Zn₆TeS₄Se (Cm, No. 8); B1WC; calculated band gap: 2.69 eV